## rhombohedral BiScCd2O6 (R3, No. 146)
HSE results
ΔHf: -1.67 eV atom⁻¹

## cubic Mg6Mo (Fm-3m, No. 225)
r²SCAN results
ΔHf: 0.27 eV atom⁻¹

## tetragonal SnHgCuAuTe4 (I-4, No. 82)
rMS-RPBEl results
remark: doubtful: it includes the strain energy of another functional's geometry
ΔHf: -0.15 eV atom⁻¹

## 1T-NbSe2 (P-3m1)
r2SCAN+rVV10 results
ΔHf: -0.94 eV atom⁻¹

## tetragonal Al8Pt3CoRu4 (I4/mmm, No. 139)
r2SCAN-L results
remark: doubtful: it includes the strain energy of another functional's geometry
ΔHf: -0.87 eV atom⁻¹

## monoclinic ZnPb3SSe3 (Cm, No. 8)
r²SCAN results
ΔHf: -0.65 eV atom⁻¹

## hexagonal Ni3IrSi2 (P-6m2, No. 187)
RPA@r2SCAN results
ΔHf: -0.36 eV atom⁻¹

## CuZnO2 (I41/amd)
r2SCAN+D4 results
remark: doubtful: it includes the strain energy of another functional's geometry
ΔHf: -1.12 eV atom⁻¹

## tetragonal CuPt3Cr2 (P4/mmm, No. 123)
OFR2 results
remark: doubtful: it includes the strain energy of another functional's geometry
ΔHf: -0.17 eV atom⁻¹

## monoclinic Y2C3N6 (C2/m, No. 12)
AM05 results
remark: doubtful: it includes the strain energy of another functional's geometry
ΔHf: -0.89 eV atom⁻¹

## V5CuFe4 (P4/mmm)
r²SCAN results
remark: doubtful: it relaxed to a cell whose proportions differ from the given one's by over 8%
ΔHf: 0.00 eV atom⁻¹

## cubic CuMo (Pm-3m, No. 221)
PET-OMAD-S (machine-learned potential) results
ΔHf: 0.49 eV atom⁻¹